Computed values

crystal & space group & method & Ps [μC cm⁻²] & upper limit of the energy barrier to polarisation reversal [meV/atom] & upper bound on the polar well depth [meV/atom] & upper limit on the intrinsic ferroelectric switching field Esw [MV/cm] & total-energy difference E(nonpolar reference) − E(polar) [meV/atom] \\
\hline
Zn₃Ti₂O₇ & Cmc2₁, no. 36 & DFT-r2SCAN & 38.9 & 33.6 & 24.8 & 41.0 & 24.8 \\